formula, system, theory, remark, net charge of the adsorbed species by Bader analysis [e], change in surface work function after adsorption [eV], highest adsorbate normal-mode frequency (harmonic approximation) [cm-1]
SiH₃SiH₂* on Si-terminated NbSi₂(101̄2) precovered by N(CH₃)₂* at 3.9 nm⁻², surface cell area 1.53 nm², rev-vdW-DF2, "the surface itself rearranges; the layer rearranges into a higher form than its reference, and a lower one may exist; an adsorbed state may be short-lived", -0.66, 0.11, 2067